Computed values

| crystal | case | theory | remark | result |
|---|---|---|---|---|
| near-interface Zn_Hf in an a-HfO2/a-InGaZn4O7 stack | 5.9 Å into the amorphous HfO2 from interface 1, at a site bonded to 6 O | DFT-r2SCAN | one site in one model; a metastable level in HSE06; includes a wider rearrangement of the stack; involves a charge at which the stack's own anions bond to each other; not converged with the cell's size; the same calculation in HSE06 missed its lab check | transition level above valence band of amorphous InGaZn4O7 (0/-1) 1.11 eV |
| near-interface N_O in an a-Al2O3/a-InGaZn4O7 stack | 2.3 Å into the amorphous Al2O3 from interface 1, at a site bonded to 4 Al | TASK | one site in one model; a metastable level in HSE06; the glass itself may hold the carrier; includes a wider rearrangement of the stack; not converged with the cell's size; its depth differs with its charge; the same calculation in HSE06 missed its lab check | transition level above valence band of amorphous InGaZn4O7 (+2/+1) 0.62 eV |